Calculated properties

Mo2CaO7 (space group #4) by r2SCAN meta-GGA → calcium electric field gradient (Vzz) 3.22 ×10²¹ V/m², quadrupole asymmetry parameter for calcium 0.79, absolute value of the nuclear quadrupole coupling constant of calcium 3.18 MHz, highest pure quadrupole resonance frequency of calcium 0.636 MHz
Ag2La (space group #63) by r2SCAN meta-GGA → lanthanum electric field gradient (Vzz) -9.29 ×10²¹ V/m², quadrupole asymmetry parameter for lanthanum 0.45, absolute value of the nuclear quadrupole coupling constant of lanthanum 46.3 MHz, highest pure quadrupole resonance frequency of lanthanum 9.72 MHz, silver electric field gradient (Vzz) 4.43 ×10²¹ V/m², quadrupole asymmetry parameter for silver 0.12
Al7Cu (space group #225) by r2SCAN meta-GGA → copper electric field gradient (Vzz) 0.00 ×10²¹ V/m²
Ta5ZrC6 (space group #12) by r2SCAN meta-GGA → zirconium electric field gradient (Vzz) -0.56 ×10²¹ V/m², quadrupole asymmetry parameter for zirconium 0.39, absolute value of the nuclear quadrupole coupling constant of zirconium 2.38 MHz, highest pure quadrupole resonance frequency of zirconium 0.695 MHz